First-principles data

When the (11-20) facet of ordered Hf0.5Zr0.5 [P-6m2] (8.0 Å slab) is calculated with DFT-PBE, the surface formation energy is 1.75 J/m². We ran DFT-PBE on the (100) facet of ordered Ta0.5Nb0.5N [Imm2] (4.4 Å slab) (remark: doubtful: it includes the strain energy of another functional's geometry) and found that its surface formation energy is 3.19 J/m². We ran EAM (force field) on the (110) facet of CuNi [Pm-3m] (9.8 Å slab) and found that its surface formation energy is 2.48 J/m². When the (100) facet of ordered Zr0.8Ti0.2C [C2/m] (19.0 Å slab) is calculated with PW91 (remark: doubtful: it includes the strain energy of another functional's geometry), the surface formation energy is 3.67 J/m².